According to DFT (PBEsol), tetragonal Mg2Y in I41/amd has a density of states within about 0.4 eV of the Fermi level of 1.003 states/eV per atom, a shear modulus (Hill average) of 16.64 GPa, a Young's modulus (Hill average) of 43.78 GPa, an elastic constant C11 of 48.16 GPa, an elastic constant C12 of 41.75 GPa and an elastic constant C13 of 33.73 GPa.

According to rev-vdW-DF2, a Pb dopant on a Mo site (Pb_Mo) in monoclinic W3Mo in C2/m (sublattice concentration 1/8) has a density of states within about 0.4 eV of the Fermi level of 0.494 states/eV per atom.